DFT results

According to r2SCAN+rVV10, AgO₂ (P3̄m1) has a B0 of 89 GPa.

At the r2SCAN meta-GGA level, La₅Ir₃ (I4̄) shows a minimum plasma energy ħω_p over all directions of 0.80 eV, a maximum plasma frequency over all directions of 0.97 eV, an intraband plasma frequency for a-axis polarisation of 0.97 eV, an unscreened plasma frequency along b of 0.97 eV, a Drude plasma frequency for E ∥ c of 0.80 eV and a Fermi velocity of 1.20 10⁵ m/s.

According to r2SCAN, with independent particles, TiW3 (R-3m) has an extinction coefficient k of the film at 365 nm of 2.87 and a film refractive index at 365 nm of 3.08.

According to r2SCAN meta-GGA, the (201) surface of beta1-NiZn (P4/mmm) (no spin) has an electron work function of 4.33 eV.

At the Boltzmann equation in PET-OMat, on a structure that the potential relaxed and DFT didn't level, nickel orthosilicate (Fd3̄m) (temperature: 300) (remark: without scattering by spins) shows a mean phonon thermal conductivity κph at 300 K from the Peierls-Boltzmann equation with a learned interatomic potential of 24.73 W/(m·K), a lattice contribution to the thermal conductivity at 300 K, maximum over all directions (Boltzmann transport, machine-learnt potential) of 24.73 W/(m·K), a κL along the lowest-κ direction at 300 K (MLIP, BTE) of 24.73 W/(m·K), a κL anisotropy (max/min) at 300 K from the phonon BTE with an ML potential of 1.00, an average isotopically pure lattice thermal conductivity at 300 K (BTE, machine-learning potential) of 25.33 W/(m·K) and an a-axis lattice thermal conductivity at 300 K (BTE, machine-learned potential) of 24.73 W/(m·K).

At the r2SCAN, from the optical spectrum level, Zr3C2Cl2 (R-3m) shows a plasma frequency of the conduction electrons of 3.54 eV.

At the HSE06 hybrid DFT level, silicon carbide (Pnnm) shows a magnetization M of 0.00 μ_B/atom.

According to r2SCAN+rVV10, Sr₁₅LaBi₁₂Br₄ (Im3̄m) has a formation energy ΔEcp relative to the most competing phases of 109 meV/atom and an electronic density of states at the Fermi level N(EF) of 0.61 per eV per atom.